Calculated properties

the aqueous cleavage of the Si-N bond of SiF3-N(SiH3)2 (a cluster model of silicon nitride) by water (helped by H2PO4⁻) (3 further explicit waters, etchant at 1 mol/L, an alternative to the lowest path found, associative path) was studied in PBE0-D3(BJ)/SMD//B3LYP-D4 (remark: this method missed its lab check; ωB97M-V's Si-N barriers are far below those from measured etch rates), where its Δ‡G at 25 °C (greatest increase from the reactants or any preceding local minimum) equals 60.1 kJ mol⁻¹. Within rev-vdW-DF2//r²SCAN+rVV10, the reaction SiCl3* + H* → SiCl2* + HCl(g) (elimination from an adsorbed fragment; the group's Cl leaves with the other site's H, and its Si atom bonds to that site) at two bonded surface atoms (Ge-SiCl3 and Ge-H) on otherwise H-covered Si(110) (1.25 nm² cell) (remark: not checked against measurements) is found to have an energy of the separated products relative to the initial state of 2.23 eV, a reaction energy (to the adsorbed products, before desorption) of 2.04 eV and a desorption energy E_des of the gaseous product of 0.18 eV. Within LAK on r²SCAN geometries, a Zn atom (neighbours O at 1.87, 1.94 and 2.00 Å; nearest metal In at 2.96 Å; 2.36 Å from the defect) at an O vacancy holding one H (charge 0; as H on metal; the missing O was bonded to 3 In; nearest metals In at 1.7 Å, Zn at 2.4 Å, In at 2.5 Å, Zn at 2.5 Å and Zn at 3.2 Å) in amorphous In-Zn-O with In:Zn = 2:1 (remark: not checked against measurements; a learned potential made the glass; the structure isn't a minimum in HSE06; it may ionize in a larger cell; the isotropic part lacks core polarization; this form is never the stable one in HSE06) is found to have a ⁶⁷Zn isotropic hyperfine parameter A_iso of -19.3 MHz, a smallest-magnitude principal value of the ⁶⁷Zn hyperfine tensor of -12.0 MHz, a principal value of A(⁶⁷Zn) with the second-largest magnitude of -20.3 MHz and a ⁶⁷Zn hyperfine tensor eigenvalue of greatest magnitude of -25.5 MHz. TiO₂ (brookite, 6 Hf in place of Ti per 8 f.u. cell) (disorder modeled by one quasirandom supercell at zero stress) was studied in DFT-LDA (remark: the same calculation in r2SCAN+rVV10 missed its lab check; these methods wrongly put other TiO2 phases below rutile; the brookite cell's phonons weren't tested), where its total energy with respect to the rutile phase equals -15.3 meV per formula unit.